Ir₃Y₅ in P6₃/mcm was studied in DFT (r2SCAN), where its calculated band-gap energy equals 0.0 eV. Within r2SCAN+rVV10, Hg5TeS4 in P3m1 is found to have an E_form of -0.2 eV/atom.